DFT results

- Ba3 Nb1 O9 Sr1 Ta1 [P3m1]: MACE-MPA-0 (machine-learned potential) (remark: doubtful: the cell and its end members may not have kept one structure) Ba$_3$SrNb$_2$O$_9$–Ba$_3$SrTa$_2$O$_9$ mixing energy (P-3m1 endmembers as reference) -0.911 meV per atom